| Crystal | System | Theory | Remark | Result |
|---|---|---|---|---|
| water attack on Si(OH)3-F with Si–F bond rupture in aqueous media | 4 further explicit waters, in pure water, associative path | ωB97M-V/C-PCM//B3LYP-D4 | this method missed its lab check; the change with temperature is unreliable | log10 k (Eyring, per bond, k in s⁻¹, 80 °C, pure water) -1.3; log10 k (Eyring, per bond, k in s⁻¹, 160 °C, pure water) -0.7 |
| Si–N bond cleavage in SiF3-NHSiH3 (silicon nitride cluster model) via acid hydrolysis with aqueous H3O⁺ | 1 further explicit water, etchant at 1 mol/L, associative path | r2SCAN-D4/SMD//B3LYP-D4 | this method missed its lab check; the change with temperature is unreliable; with so few waters the barrier may be far off; ωB97M-V's Si-N barriers are far below those from measured etch rates | common logarithm of the transition-state theory (TST) rate per bond per second in 1 molar etchant at 80 °C 3.4; common logarithm of the transition-state theory (TST) rate per bond per second in 1 molar etchant at 160 °C 4.0 |
| the aqueous cleavage of the Si-H bond of Si(SiH3)F2-H (a cluster model of silicon) by HF2⁻ with NH4⁺ | 3 further explicit waters, etchant at 1 mol/L, its parts already together, associative path | DLPNO-CCSD(T)/CBS//B3LYP-D4 plus ωB97M-V/SMD solvation | this method missed its lab check; the change with temperature is unreliable | log₁₀(k_TST/s⁻¹) per bond (80 °C, [preassociated etchant] = 1 M) 4.7 |
| reaction Si(SiH3)(OH)2-SiH3 + OH⁻ (Si-Si cleavage, aqueous, Si cluster model) | 1 further explicit water, etchant at 1 mol/L, associative path | ωB97M-V/C-PCM//B3LYP-D4 | this method missed its lab check; the change with temperature is unreliable; with so few waters the barrier may be far off | common logarithm of the transition-state theory (TST) rate per bond per second in 1 molar etchant at 80 °C 6.9 |
| HF2⁻ attack on a SiH2(GeH3)-GeH3 cluster representing SiGe with Si–Ge bond rupture in aqueous medium | no further explicit waters, etchant at 1 mol/L, associative path | LC-ωPBE-D3(BJ)/SMD//B3LYP-D4 | this method missed its lab check; the change with temperature is unreliable; with so few waters the barrier may be far off; ωB97M-V's barriers for Ge and SiGe are far above those from measured etch rates | common logarithm of the transition-state theory (TST) rate per bond per second in 1 molar etchant at 80 °C -0.8 |
| aqueous cleavage of the Si-O bond of SiF-O at a corner of the prism Si6O9, on the edge between its two triangles, whose other corners bear H (a cluster model of SiO2) by acid hydrolysis with H3O⁺ | 3 further explicit waters, etchant at 1 mol/L, associative path | PBE0-D3(BJ)/SMD//B3LYP-D4 | this method missed its lab check; the change with temperature is unreliable; a structure keeps a stray imaginary mode; probably too high, as the hydronium must stay beside the bond | common logarithm of the transition-state theory (TST) rate per bond per second in 1 molar etchant at 80 °C -5.2; common logarithm of the transition-state theory (TST) rate per bond per second in 1 molar etchant at 160 °C -3.8 |
| the aqueous cleavage of the Si-B bond of SiH2(OH)-BH3⁻ (a cluster model of boron-doped silicon) by NH2O⁻ | 3 further explicit waters, etchant at 1 mol/L, direct path with no adduct | ωB97M-V/C-PCM//B3LYP-D4 | this method missed its lab check; the change with temperature is unreliable; continuum solvation is poor at so high a charge | common logarithm of the transition-state theory (TST) rate per bond per second in 1 molar etchant at 80 °C -8.1 |
| the aqueous cleavage of the Zr-O bond of ZrF3-OZr(OH)3 (a cluster model of ZrO2) by H2O2 (keeping its O-O bond) | 3 further explicit waters, etchant at 1 mol/L, a path on which the metal first binds the new group | PBE0-D3(BJ)/SMD//B3LYP-D4 | this method missed its lab check; the change with temperature is unreliable; the metal has fewer neighbors than in many solids, so may react far more easily than its film; the metal may hold too few waters; ωB97M-V's barriers on metals are below measured ones; forms with a further bridge, which can be much lower, were left out | common logarithm of the transition-state theory (TST) rate per bond per second in 1 molar etchant at 80 °C 5.9 |
| the aqueous cleavage of the Si-Ge bond of Si(GeH3)3-GeH3 (a cluster model of SiGe) by acid hydrolysis with H3O⁺ | 3 further explicit waters, etchant at 1 mol/L, direct path with no adduct | r2SCAN-D4/SMD//B3LYP-D4 | this method missed its lab check; the change with temperature is unreliable; probably too high, as the hydronium must stay beside the bond; ωB97M-V's barriers for Ge and SiGe are far above those from measured etch rates | common logarithm of the transition-state theory (TST) rate per bond per second in 1 molar etchant at 80 °C -16.9; common logarithm of the transition-state theory (TST) rate per bond per second in 1 molar etchant at 160 °C -13.3 |
| the aqueous cleavage of the Si-H bond of Si(OSiH3)2(SiH3)-H (a cluster model of silicon's native oxide) by HF2⁻ | 3 further explicit waters, etchant at 1 mol/L, associative path | r2SCAN-D4/SMD//B3LYP-D4 | this method missed its lab check; the change with temperature is unreliable | common logarithm of the transition-state theory (TST) rate per bond per second in 1 molar etchant at 80 °C 4.1 |
| the aqueous cleavage of the Ti-N bond of Ti(OH)3-NH2 (a cluster model of the oxidised surface of a nitride of Ti) by HO2⁻ (keeping its O-O bond) | 3 further explicit waters, etchant at 1 mol/L, a path on which the metal first binds the new group | ωB97M-V/C-PCM//B3LYP-D4 | this method missed its lab check; the change with temperature is unreliable; the metal has fewer neighbors than in many solids, so may react far more easily than its film; the metal may hold too few waters; ωB97M-V's barriers on metals are below measured ones | common logarithm of the transition-state theory (TST) rate per bond per second in 1 molar etchant at 80 °C 9.0 |
| the aqueous cleavage of the Si-O bond of Si((CH2)3NH2)(OH)2-OSiH3 (a cluster model of a low-k film or a silane's monolayer) by H3PO4 | 3 further explicit waters, etchant at 1 mol/L, associative path | ωB97M-V/C-PCM//B3LYP-D4 | this method missed its lab check; the change with temperature is unreliable | common logarithm of the transition-state theory (TST) rate per bond per second in 1 molar etchant at 80 °C 5.0; common logarithm of the transition-state theory (TST) rate per bond per second in 1 molar etchant at 160 °C 5.7 |
| aqueous etch step in which acetic acid breaks the Zr-O bond of the ZrO2 model cluster Zr(OH)3-OZr(OH)3 | 3 further explicit waters, etchant at 1 mol/L, a path on which the metal first binds the new group | PBE0-D3(BJ)/SMD//B3LYP-D4 | this method missed its lab check; the change with temperature is unreliable; the metal has fewer neighbors than in many solids, so may react far more easily than its film; the metal may hold too few waters; ωB97M-V's barriers on metals are below measured ones; forms with a further bridge, which can be much lower, were left out | common logarithm of the transition-state theory (TST) rate per bond per second in 1 molar etchant at 80 °C 6.3 |
| the aqueous cleavage of the W-O bond of WO2(OH)-OWO2OH (a cluster model of WO3) by HF with H3O⁺ | 3 further explicit waters, etchant at 1 mol/L, its parts already together, a path on which the metal first binds the new group | r2SCAN-D4/SMD//B3LYP-D4 | this method missed its lab check; rough, as its top isn't a saddle; the metal has fewer neighbors than in many solids, so may react far more easily than its film; the metal may hold too few waters; ωB97M-V's barriers on metals are below measured ones; forms with a further bridge, which can be much lower, were left out | log₁₀(k_TST/s⁻¹) per bond (25 °C, [preassociated etchant] = 1 M) 3.9 |
| acidic Si–C hydrolysis (cluster: Si(CH3)(OH)2-CH3, model for: low-k SiCOH, etchant: aq. H3O⁺) | 3 further explicit waters, etchant at 1 mol/L, dissociative path | DLPNO-CCSD(T)/CBS//B3LYP-D4 plus ωB97M-V/SMD solvation | this method missed its lab check; the change with temperature is unreliable; probably too high, as the hydronium must stay beside the bond | common logarithm of the transition-state theory (TST) rate per bond per second in 1 molar etchant at 80 °C -14.1; common logarithm of the transition-state theory (TST) rate per bond per second in 1 molar etchant at 160 °C -10.9 |
| Si–H bond breaking in the silicon cluster model Si(SiH3)(OH)2–H by the OH⁻ anion and N(CH3)4⁺ cation in aqueous solution | 3 further explicit waters, etchant at 1 mol/L, its parts already together, associative path | r2SCAN-D4/SMD//B3LYP-D4 | this method missed its lab check; the change with temperature is unreliable | log₁₀(k_TST/s⁻¹) per bond (80 °C, [preassociated etchant] = 1 M) 6.2 |
| oxidation of the silicon model compound Si(SiH3)F2–H at the Si–H bond with ClO⁻ in water | 3 further explicit waters, etchant at 1 mol/L, multistep oxidation | DLPNO-CCSD(T)/CBS//B3LYP-D4 plus ωB97M-V/SMD solvation | this method missed its lab check; the change with temperature is unreliable; only the oxidant's O transfer was searched, and its Cl transfer may be much faster | common logarithm of the transition-state theory (TST) rate per bond per second in 1 molar etchant at 80 °C 5.2 |
| the aqueous cleavage of the Si-N bond of Si(NHSiH3)2(NH2)-NHSiH3 (a cluster model of silicon nitride) by H2PO4⁻ | 3 further explicit waters, etchant at 1 mol/L, associative path | LC-ωPBE-D3(BJ)/SMD//B3LYP-D4 | this method missed its lab check; the change with temperature is unreliable; ωB97M-V's Si-N barriers are far below those from measured etch rates | common logarithm of the transition-state theory (TST) rate per bond per second in 1 molar etchant at 80 °C 6.2; common logarithm of the transition-state theory (TST) rate per bond per second in 1 molar etchant at 160 °C 5.4 |
| aqueous H2O2/F⁻ oxidation of the Ge-Si bond in a GeH3-SiH3 cluster representing SiGe | 3 further explicit waters, etchant at 1 mol/L, its parts already together, multistep oxidation | r2SCAN-D4/SMD//B3LYP-D4 | this method missed its lab check; the change with temperature is unreliable; ωB97M-V's barriers for Ge and SiGe are far above those from measured etch rates | log₁₀(k_TST/s⁻¹) per bond (80 °C, [preassociated etchant] = 1 M) 2.2 |
| aqueous cleavage of the Si-O bond of Si(OH)3-OAs(OH)2 (a cluster model of arsenic-doped oxide) by HF2⁻ with NH4⁺ | 3 further explicit waters, etchant at 1 mol/L, its parts already together, associative path | LC-ωPBE-D3(BJ)/SMD//B3LYP-D4 | this method missed its lab check; the change with temperature is unreliable | log₁₀(k_TST/s⁻¹) per bond (80 °C, [preassociated etchant] = 1 M) 4.3 |
| H2O2-mediated oxidation of the silicon model compound SiH(SiH3)(OH)–H at the Si–H bond in aqueous solution | 3 further explicit waters, etchant at 1 mol/L, multistep oxidation | r2SCAN-D4/SMD//B3LYP-D4 | this method missed its lab check; the change with temperature is unreliable | common logarithm of the transition-state theory (TST) rate per bond per second in 1 molar etchant at 80 °C 1.1 |
| Ge(OGeH3)3-GeH3 + HF2⁻ in water, Ge-Ge bond cleavage (cluster model of native-oxide-capped germanium) | 3 further explicit waters, etchant at 1 mol/L, associative path | PBE0-D3(BJ)/SMD//B3LYP-D4 | this method missed its lab check; the change with temperature is unreliable; rough, as its top isn't a saddle; ωB97M-V's barriers for Ge and SiGe are far above those from measured etch rates | common logarithm of the transition-state theory (TST) rate per bond per second in 1 molar etchant at 80 °C -10.4 |
| aqueous oxidation of the Ge-H bond of GeH2(GeH3)-H (a cluster model of germanium) by H2O2 with F⁻ | 3 further explicit waters, etchant at 1 mol/L, its parts already together, one-step oxidation | r2SCAN-D4/SMD//B3LYP-D4 | this method missed its lab check; the change with temperature is unreliable; B3LYP-D4 and ωB97M-V disagree, so the saddle may be misplaced; ωB97M-V's barriers for Ge and SiGe are far above those from measured etch rates | log₁₀(k_TST/s⁻¹) per bond (80 °C, [preassociated etchant] = 1 M) -2.7 |
| Si–O bond cleavage in Si(OH)2F-OSiH3 (a cluster model of SiO2) by HF in aqueous solution | 6 further explicit waters, etchant at 1 mol/L, associative path | PBE0-D3(BJ)/SMD//B3LYP-D4 | this method missed its lab check; the change with temperature is unreliable | common logarithm of the transition-state theory (TST) rate per bond per second in 1 molar etchant at 80 °C 5.4 |